Simulation summary

Sc₅SbS₄ (Immm) / r2SCAN meta-GGA / volume 19.2 Å³ per atom
Sr₂RhSbO₆ (P2₁/c), point defect V_{O}, site 4e at 0.25 0.72 0.46 / DD-RSH-CAM / transition level above valence band (+1/0) 1.08 eV / transition level below conduction band (+1/0) 1.91 eV / transition level above valence band (0/-1) 2.05 eV / transition level below conduction band (0/-1) 0.94 eV
C₄H₅LiO₂(100) surface (C2/c), top layer H, then HC, from the bulk band edges / HSE06 hybrid DFT / ionization potential 6.19 eV
hexagonal La2O3 (P-3m1), Al on La's site next to Zr on La's site / HSE06 hybrid DFT (remark: the host may rearrange around Al_La–Zr_La(+2); shallow levels aren't counted) / highest stable charge 2 e
La₃Sn(110) surface (Pm3̄m), top layer 2 La, then LaSn / r2SCAN meta-GGA / work function 2.75 eV
BaCl₂·H₂O (Pnma), point defect S_{Cl}, site 4c at 0.38 0.25 0.83 / HSE06 hybrid DFT (remark: further charges may be stable) / transition level above valence band (+3/+1) 0.76 eV / transition level below conduction band (+3/+1) 5.86 eV / transition level above valence band (+1/-1) 2.43 eV / transition level below conduction band (+1/-1) 4.18 eV
wurtzite GaN (P63mc), O on N's site next to interstitial H / HSE06 hybrid DFT / metastable transition level above valence band (+2/+1) 2.93 eV / metastable transition level below conduction band (+2/+1) 0.27 eV / metastable transition level above valence band (+1/0) 1.24 eV / metastable transition level below conduction band (+1/0) 1.95 eV
Bi₂NiGaO₆(0001) surface (R3), top layer Ga, then 3 O, from the bulk band edges / r2SCAN meta-GGA / electron affinity 4.78 eV
ordered Hf₀.₅Zr₀.₅O₂ (Pc), Y_{Zr}–Ta_{Hf} center, an ordered alloy / HSE06 hybrid DFT (remark: some electrons of Ta_Hf–Y_Zr(-5) may be the host's own; Ta_Hf–Y_Zr(-5) may not be converged; some electrons of Ta_Hf(-4) may be the host's own) / binding energy (positive if they attract) (Ta_Hf(-4) + Y_Zr(-1) → Ta_Hf–Y_Zr(-5)) -0.37 eV
rhombohedral BaTiO₃ (R3m), point defect Ni_{Ba} / r²SCAN with HSE06 band edges / unpaired electrons (charge +2) 2 / unpaired electrons (charge +1) 1 / unpaired electrons (charge -1) 1
InGeTe₃ (R3̄), point defect I_{Te} / r²SCAN+rVV10 with HSE06 band edges / transition level above valence band (+1/0) 1.14 eV / transition level below conduction band (+1/0) 0.01 eV
monoclinic HfO₂, Nᵢ–Nᵢ center / PBE0 (remark: N_i can rearrange into a lower defect) / binding energy (positive if they attract) (N_i(+2) + N_i(+2) → N_i–N_i(+4)) 0.00 eV / binding energy (positive if they attract) (N_i(+1) + N_i(+1) → N_i–N_i(+2)) 1.96 eV / binding energy (positive if they attract) (N_i(0) + N_i(0) → N_i–N_i(0)) 3.18 eV / binding energy (positive if they attract) (N_i(-1) + N_i(0) → N_i–N_i(-1)) 2.42 eV / binding energy (positive if they attract) (N_i(-1) + N_i(-1) → N_i–N_i(-2)) 1.60 eV
spinel MnFe₂O₄(110) surface (Fd3̄m), top layer half a layer of Fe, then O / r²SCAN+U / filled surface states above valence top 0.34 eV / tensile surface stress averaged over directions 0.6 N/m
CaGa2O4 (Pna21), Ca on Ga's site, site 4a at 0.15 0.24 0.35 / r²SCAN with HSE06 band edges / zero phonon line (electron capture at charge 0) 3.05 eV / relaxation energy (electron capture at charge 0) 1.40 eV / mean phonon energy (electron capture at charge 0) 55 meV / lower bound on the Huang Rhys factor (electron capture at charge 0) 25.3 / classical barrier to nonradiative capture (electron capture at charge 0) 0.49 eV / emission peak if radiative (electron capture at charge 0) 1.65 eV
Sn₃SbF₉ (Pbcm) / r2SCAN meta-GGA / nearest neighbours (Sb–F) 1.94 Å / nearest neighbours (Sn–F) 2.07 Å
MgZn3Se4 (P-43m), interstitial Se, in the growth that favours it most / r²SCAN with HSE06 band edges (remark: further charges may be stable) / formation energy with Fermi level in mid gap 2.00 eV
KAgO (I4/mmm), O vacancy, in the growth that favours it most / r²SCAN with HSE06 band edges (remark: further charges may be stable) / formation energy with Fermi level at valence band top (charge +1) 0.74 eV / formation energy with Fermi level at valence band top (charge 0) 1.45 eV
Co2HfGa (Fm-3m), (100) surface, ending in half a plane of Co over HfGa / r2SCAN meta-GGA / outer atoms move out from slab middle (Co) -0.15 Å
Li₂Pt(IO₃)₆ (P3), point defect C_{O}, site 3d at 0.53 0.39 0.32, in equilibrium with the phases into which the crystal would decompose / r²SCAN with HSE06 band edges / formation energy with Fermi level at valence band top (charge +2) 3.41 eV / formation energy with Fermi level at valence band top (charge +1) 5.17 eV / formation energy with Fermi level at valence band top (charge 0) 6.61 eV / formation energy with Fermi level at valence band top (charge -1) 9.53 eV / formation energy with Fermi level at valence band top (charge -2) 12.74 eV
Ir3Si7 (Im-3m), (211) surface, ending in half a plane of Si over 2 Si, from the bulk band edges / HSE06 hybrid DFT / electron affinity 4.01 eV
Pb₂O₃(011̄8) surface (R3̄), top layer half a layer of O, then Pb, half a layer of O and Pb, from the bulk band edges / HSE06 hybrid DFT / ionization potential 6.10 eV
stannite Cu₂HgSnS₄, dilute limit of Pd doping / r2SCAN meta-GGA (remark: it replaces Hg) / heat of solution at saturation 1.21 eV / change of volume -10.4 Å³ per solute atom / solute moment 0.5 μB
GaAs, Te_{As}–Si_{As} center / r2SCAN meta-GGA / binding energy (positive if they attract) (Si_As(-1) + Te_As(+1) → Si_As–Te_As(0)) 0.29 eV
Hg₂ZnS₃(110) surface (Cmc2₁), top layer S, then HgZnS, from the bulk band edges / HSE06 hybrid DFT / electron affinity 4.92 eV